{"compound": "beryllium monoxide (BeO)", "space_group": "F-43m", "method": "r2SCAN", "single-crystal elastic constant C11 [GPa]": 364, "single-crystal elastic constant C12 [GPa]": 156, "single-crystal elastic constant C44 [GPa]": 227}
{"compound": "LaSc3S6", "space_group": "P21/m", "method": "r2SCAN", "single-crystal elastic constant C46 [GPa]": -4.3}